Computed values

r²SCAN predicts that La2O2Te (I4/mmm) has a rigidity modulus of 36 GPa and a modulus of elasticity in tension of 92 GPa.

r²SCAN+U predicts that Cu5V2O8 (P-4) has a rigidity modulus of 19 GPa and a modulus of elasticity in tension of 52 GPa.

When ZrSi2 (orthorhombic, Cmcm) is measured, the Young's modulus is 270 GPa. r²SCAN predicts that ZrSi2 (P42/nmc) has a rigidity modulus of 101 GPa and a modulus of elasticity in tension of 240 GPa.

r²SCAN gives BBeGaO4 (R-3, #148) a rigidity modulus of 82 GPa and a modulus of elasticity in tension of 212 GPa.

r²SCAN predicts that Pr2Co2Al (C2/c) has a rigidity modulus of 24 GPa and a modulus of elasticity in tension of 65 GPa.

r²SCAN gives Ca4F15H4O8Tm9 (P21/m, #11) a rigidity modulus of 54 GPa and a modulus of elasticity in tension of 139 GPa.

r²SCAN+rVV10 predicts that InTe3 (Im-3m, #229) has a rigidity modulus of 16 GPa and a modulus of elasticity in tension of 43 GPa.

r²SCAN+rVV10 predicts that Tl2Sn2S5 (C2/c) has a rigidity modulus of 15 GPa and a modulus of elasticity in tension of 40 GPa.

GGA-PBEsol gives CoNi4Si8Zn2 (R-3m, #166) a rigidity modulus of 51 GPa and a modulus of elasticity in tension of 139 GPa.

r²SCAN predicts that TiTa5W5B2 (Amm2) has a rigidity modulus of 102 GPa and a modulus of elasticity in tension of 270 GPa.

r²SCAN+rVV10 gives Mg3GeSb4(BF4)4F18 (R3) a rigidity modulus of 12 GPa and a modulus of elasticity in tension of 33 GPa.

r²SCAN predicts that Hf2Pt2InAs (I-42d) has a rigidity modulus of 61 GPa and a modulus of elasticity in tension of 162 GPa.

GGA-PBEsol gives AsRhZr (F-43m, #216) a rigidity modulus of 63 GPa and a modulus of elasticity in tension of 168 GPa.

r²SCAN gives Ga2LiSbSn (P-4m2, #115) a rigidity modulus of 34 GPa and a modulus of elasticity in tension of 84 GPa.

r²SCAN gives Al3B6Mn5Ru (Amm2, #38) a rigidity modulus of 137 GPa and a modulus of elasticity in tension of 320 GPa.

r²SCAN predicts that N2TaV (P-6m2, #187) has a rigidity modulus of 253 GPa and a modulus of elasticity in tension of 611 GPa.